B1 SrO by r²SCAN, of the electrons alone, at long wavelengths → RI 1.875, double refraction 0.000; vs experiment: refractive index 1.87 (at 589.3 nm, 293 K)